cubic HfPtSi (space group F4̄3m, No. 216); rSCAN (remark: doubtful: it includes the strain energy of another functional's geometry); ΔHf -1.11 eV per atom